GdNiAl₂ (Cmcm, #63), gap: HSE06, wavelength: 193, period: 100, width: 30, height: 150 / an index that was given by hand (remark: with an index that was given by hand) / extinction ratio of the wire-grid polariser at a wavelength of 193 nm 7.1 dB / wire-grid polarizer transmittance at 193 nm 24 % / thin-film refractive index (n) at λ = 193 nm 0.78 / extinction coefficient κ of the film at a wavelength of 193 nm 1.79
Zn₂AlO₂N (Cmc2₁, #36), temperature: 300 / Boltzmann equation in r2SCAN / mean fractional phonon linewidth at room temperature from r²SCAN Boltzmann transport calculations 0.85 % / off-diagonal fraction κOD/κL at room temperature (BTE, r2SCAN) 0.95 %
chalcopyrite BeSiAs₂ / a calculation of effective masses (r2SCAN on HSE06's structure, without spin-orbit coupling) / mean hole effective mass mh* 0.36 m0 / minimum eigenvalue of the hole effective-mass tensor 0.35 m0 / hole effective mass in the heaviest direction 0.36 m0 / hole density-of-states effective mass 1.11 m0 / splitting between the top two valence bands at the VBM 0.01 eV / smallest separation ΔE_min to the next band for near-edge hole states 0.00 eV
alpha-Al₂O₃, (011̄2) face / DFT (r2SCAN) / surface formation energy 1.94 J/m^2; vs measured: Al2O3 (R-3c): mean surface energy = 1 J/m² (from equilibrium with liquid nickel, sessile drop)